- chalcopyrite MgSiAs2 [I-42d], P on Si's site: the study of a defect in HSE06 (with r2SCAN's lattice and size correction) P donor level below the conduction band minimum (HSE06) 0.24 eV, acceptor transition level of the defect above the valence band maximum (HSE06) 1.57 eV, deepest defect transition level measured from the nearer of the VBM and CBM (HSE06) 0.24 eV
- hafnium germanate [I41/amd, #141], P atom occupying a Ge lattice site: the study of a defect in HSE06 (on r2SCAN's structures) P donor level below the conduction band minimum (HSE06) 0.80 eV, acceptor transition level of the defect above the valence band maximum (HSE06) 5.45 eV, deepest defect transition level measured from the nearer of the VBM and CBM (HSE06) 0.80 eV